Simulation summary

## FeCoB (space group Pnma)
r2SCAN + spin-orbit coupling results
orbital moments (spins along b, Fe): 0.051 μB
orbital moments (spins along b, B): -0.001 μB
orbital moments (spins along c, Fe): 0.048 μB
orbital moments (spins along c, B): -0.002 μB

## SrCa3Ti4O12 (space group Pm)
r2SCAN results
electron polaron mass: 1.8 m_e

## Tl2Cu2GeTe4 (space group Fmm2)
r2SCAN+rVV10 results
field gradient's asymmetry (Cu): 0.07

## MgHgTe2 (space group I-42d)
r2SCAN+rVV10 results
quadrupole coupling size (Hg): 2.65 MHz
highest NQR line (Hg): 1.33 MHz

## CaPuIrO6 (space group P-31c)
r2SCAN shifted to the HSE06 gap results
refractive index at 589 nm: 0.75

## SrIrGe2 (space group Cmcm)
r2SCAN results
quadrupole coupling size (Ir): 269 MHz
highest NQR line (Ir): 146 MHz

## LiCm2IrO6 (space group P21/c)
r2SCAN results
field gradient Vzz (Li): -0.09 ×10²¹ V/m²
field gradient Vzz (Ir): 18.5 ×10²¹ V/m²
field gradient's asymmetry (Ir): 0.44

## anti-K2NiF4-type Ca4Sb2O, V_Sb
DD-RSH-CAM results
remark: further charges may be stable
transition level above valence band (+2/+1): 0.71 eV
transition level below conduction band (+2/+1): 1.02 eV
transition level above valence band (+1/0): 1.73 eV
transition level below conduction band (+1/0): 0.00 eV

## Ti5Nb2Au (space group I4/mmm), 197Au Mössbauer spectroscopy
r2SCAN results
quadrupole splitting (Au): 0.02 mm/s

## TiNbAuAl (space group Pmmm), 197Au Mössbauer spectroscopy
r2SCAN results
quadrupole splitting (Au): -2.61 mm/s
field gradient Vzz (Au): -22.0 ×10²¹ V/m²
field gradient's asymmetry (Au): 0.86

## RuVSe4 (space group P1)
r2SCAN+rVV10 results
energy above hull: 46 meV/atom
cohesive energy: 4.40 eV/atom
states at Fermi level: 0.15 per eV per atom
unenhanced Sommerfeld coefficient: 2.16 mJ/(mol K²)
density: 6.43 g/cm³

## Ba3Sn2O7 (space group I4/mmm), Cl_O, site 4e at 0 0 0.31, in the growth that favours it most
r2SCAN with HSE06 band edges results
remark: further charges may be stable
formation energy with Fermi level in mid gap: 0.51 eV

## Sb2SeS2 (space group R-3m), V_S
DD-RSH-CAM results
remark: further charges may be stable
transition level above valence band (+2/0): 0.72 eV
transition level below conduction band (+2/0): 0.04 eV

## ZrCuSiP (space group P4/nmm), negative charge carriers (e⁻)
r2SCAN + spin-orbit coupling results
remark: The undoped crystal's own electrons and holes change the coefficient by 10 μV/K or more up to 10²¹ per cm³ at 300 K, up to 10²¹ at 600 K and up to 10²¹ at 900 K, and the second set's often at heavier doping and lower temperature too. Those values hang on the overlap, and on giving electrons and holes the same relaxation time. r2SCAN can close a real gap. HSE06 gives these bands no gap
Seebeck coefficient at 300 K (doping 1e+20 per cm³): -6 μV/K

## tetragonal scheelite BVO (space group I41/a), Cr_V
r2SCAN with HSE06 band edges results
unpaired electrons (charge 0): 1

## Ba4Rh2In3 (space group C2/m)
r2SCAN results
field gradient Vzz (Rh): 9.52 ×10²¹ V/m²
field gradient's asymmetry (Rh): 0.61